Calculated properties

[r2SCAN+rVV10] LiYCdCl6 (P-31c): occupation n_4d per Y atom = 1.6, occupation n_4d per Cd atom = 10, normalized first moment of the occupied Cd 4d projected density of states about the VBM = -6.45 eV, occupation n_3p per Cl atom = 5.6, normalized first moment of the occupied Cl 3p projected density of states about the VBM = -1.33 eV
[r²SCAN] V4CrS8 (P6_3/mmc): occupation n_3d per Cr atom = 4.8, normalized first moment of the occupied Cr 3d projected density of states about the VBM = -3.02 eV, occupation n_3d per V atom = 3.9, normalized first moment of the occupied V 3d projected density of states about the VBM = -2.46 eV, occupation n_3p per S atom = 4.5, normalized first moment of the occupied S 3p projected density of states about the VBM = -3.91 eV
[r2SCAN+rVV10] ULa2Rb3Te6 (C2/m): occupation n_5f per U atom = 3.2, normalized first moment of the occupied U 5f projected density of states about the VBM = -0.11 eV, occupation n_5s per Te atom = 1.7, normalized first moment of the occupied Te 5s projected density of states about the VBM = -10.91 eV, occupation n_5p per Te atom = 4.8, normalized first moment of the occupied Te 5p projected density of states about the VBM = -2.56 eV
[r²SCAN] AuPd2Ni3Se8 (R3m): occupation n_4p per Se atom = 4.4, occupied Se 4p band center relative to the Fermi level = -3.98 eV
[r²SCAN] Pd9ZrLa2 (P4/mmm): occupation n_5d per La atom = 2.2, occupied La 5d band center relative to the Fermi level = -3.08 eV, occupation n_4f per La atom = 0.3, occupied La 4f band center relative to the Fermi level = -2.63 eV, occupation n_4d per Zr atom = 2.7, occupied Zr 4d band center relative to the Fermi level = -3.28 eV
[r²SCAN] RuHfP (Pnma): occupation n_5d per Hf atom = 3.1, occupied Hf 5d band center relative to the Fermi level = -3.15 eV, occupation n_4d per Ru atom = 7.3, occupied Ru 4d band center relative to the Fermi level = -2.94 eV, occupation n_3p per P atom = 3.5, occupied P 3p band center relative to the Fermi level = -5.25 eV
[r²SCAN] BiKO2 (C2/c): occupation n_3p per K atom = 6.0, normalized first moment of the occupied K 3p projected density of states about the VBM = -12.45 eV, occupation n_6s per Bi atom = 1.6, normalized first moment of the occupied Bi 6s projected density of states about the VBM = -8.58 eV, occupation n_6p per Bi atom = 1.6, normalized first moment of the occupied Bi 6p projected density of states about the VBM = -3.09 eV
[r2SCAN+rVV10] BaSrMgRh (R3m): occupation n_5p per Ba atom = 6.0, occupied Ba 5p band center relative to the Fermi level = -14.12 eV, occupation n_4d per Rh atom = 9.1, occupied Rh 4d band center relative to the Fermi level = -1.76 eV